Computed values

Task: estimate the GGA-PBEsol result for titanium disilicide (TiSi₂) (Fddd, No. 70) (C54-type, lattice parameters ordered b < a < c, equal triaxial tension).
Answer: mean stress σm in hydrostatic tension at 0.8% mean normal strain 3.42 GPa, mean stress σm in hydrostatic tension at 2% mean normal strain 7.88 GPa, mean stress σm in hydrostatic tension at 4% mean normal strain 13.7 GPa, mean stress σm in hydrostatic tension at 6% mean normal strain 17.9 GPa and mean stress σm in hydrostatic tension at 8% mean normal strain 20.8 GPa